Simulation summary

MgZnSe2 (P-4m2), N on Se's site, an ordered alloy / HSE (remark: a lower state may be missing; a further charge may be stable; not checked against measurements) / highest stable charge 1 e / lowest stable charge -1 e